At the HISS level, F on O's site next to a vacancy of O in monoclinic HfO2 in P21/c (on the O site with 4 Hf neighbours at a mean 2.20 Å and the O site with 3 Hf neighbours at a mean 2.08 Å, net spin 0 μB at charge +1 and 1 μB at charge 0) shows a configuration-coordinate difference ΔQ between the q = +1 and q = 0 equilibrium geometries of 2.47 amu^½ Å and a largest shift in atomic position between the relaxed +1 and 0 charge states of 0.13 angstrom.
At the HSE level, the As-H pair ($\mathrm{As_{Si}}$–$\mathrm{H_{i}}$) in alpha-quartz SiO$_2$ in P3$_2$21 (spin state with total moment 1 μB for defect charge +1 and 0 μB for defect charge 0, metastable form of the defect at charge +1) (remark: it has rearranged away from the named sites; one charge is never the lowest (negative U)) shows a configuration-coordinate difference ΔQ between the q = +1 and q = 0 equilibrium geometries of 3.55 amu^½ Å and a largest shift in atomic position between the relaxed +1 and 0 charge states of 0.58 angstrom.